First-principles data

crystal	symmetry	system	functional	remark	result
MoP	P-6m2	substrate-free layer, 0.65 nm thick, parallel to the (11-20) plane, thickness: 4 atomic layers, adsorbate: H (ordered, top side only), coverage: 5.6 atoms/nm²	PBEsol on rescaled r²SCAN geometries	functionals differ widely on its moments	N(EF) per atom of the conductor 0.792 states/(eV atom)
Ga vacancy with added 2 H near the interface of Al2O3 on GaN(0001)	-	0.8 Å deep in GaN, interface 1, Ga-face (0001) GaN/Al2O3	DFT (r2SCAN)	one site in one model; a metastable level in HSE06; includes a wider rearrangement of the stack; the same calculation in HSE06 missed its lab check	thermodynamic charge transition level ε(+3/+2) referenced to the GaN valence band maximum 0.62 eV